First-principles data

Formula  Symmetry  Theory  Rigidity modulus [GPa]  Elastic modulus [GPa]
Y2NiAl8  P4/mmm  r²SCAN  72  170
GeO6Ta2  P-1  r²SCAN  72  179
Ge4Mn7  P63/mmc  r²SCAN  57  136
AgC2Hf3  P63/mmc  r²SCAN  64  168
HgNbTa2  P4/nmm  r²SCAN  43  118
CsLaO2  R-3m  r²SCAN  34  87
FeO3Th  Pnma  r2SCAN+U  60  160
zinc pyroarsenate (Zn2As2O7)  P21/c  r²SCAN  40  107
C2SbTi3  P63/mmc  r²SCAN  96  242
Br2CdF2Rb2  I4/mmm  r2SCAN+rVV10  14  36
Ag39Te4  P-42m  r2SCAN+rVV10  20  56
Ag2Ga6Ti3Zn  P4/mmm  r2SCAN+rVV10  65  165